Compound  Space group  Case  Theory  Remark  Electron effective mass [m₀]  experiment
Hf2ZrTiO8  I-42m  -2% uniaxial strain along [110]  DFT (PBEsol)  doubtful  2.40  -
InYCa2Se5  No. 36  -  DFT (PBEsol)  -  0.39  -
BiInCs2F6  No. 225  -  DFT (PBEsol)  -  0.41  -
silicon(IV) oxide (SiO2)  No. 33  +1.5% isotropic strain within the (001) plane  vdW-DF2  -  0.56  SiO2 (amorphous): electron mass 0.5 m_e (film, tunnelling effective mass, thermally grown thin oxide, Fowler-Nordheim tunnelling)
aluminium hydride (AlH3)  No. 167  -2.4% (0001) biaxial strain, out-of-plane dimension fixed  DFT (PBE)  -  0.32  -
Sr2BiNbO6  I4/m  at 2.5 GPa  mBJ  -  0.67  -
SnCs2As2  No. 72  -  DFT (r2SCAN)  -  0.22  -
ordered Hf0.5Zr0.5Se2  -  freestanding sheet  DFT (LDA)  doubtful: the gap is so narrow that the bands may be inverted  0.27  -